H-terminated Si(110) (one H per top-layer Si atom) vs. amorphous SiO2 with 4.1 OH/nm², initial uptake of HfCl4 with no inhibitor, precursor at 10 Pa by transition-state theory on ωB97M-V//r2SCAN+rVV10 (no better than guessing on published processes) (remark: r2SCAN+rVV10 missed its lab check on sticking probabilities; first steps on ideal surfaces, not a film's selectivity; one patch of a glass that a learned potential made; the limits are for a further step that takes 1 s or no time; the slab has a lower form; this approach missed its lab check on selectivity) -> lower limit of the log₁₀ uptake-rate ratio, H-terminated Si(110) to SiO2, at 150 °C -26.3, lower limit of the log₁₀ uptake-rate ratio, H-terminated Si(110) to SiO2, at 250 °C -22.1, lower limit of the log₁₀ uptake-rate ratio, H-terminated Si(110) to SiO2, at 350 °C -19.1, upper-bound log10 uptake-rate ratio, Si(110)-H to SiO2, at 150 °C -17.8, upper-bound log10 uptake-rate ratio, Si(110)-H to SiO2, at 250 °C -15.2, upper-bound log10 uptake-rate ratio, Si(110)-H to SiO2, at 350 °C -13.4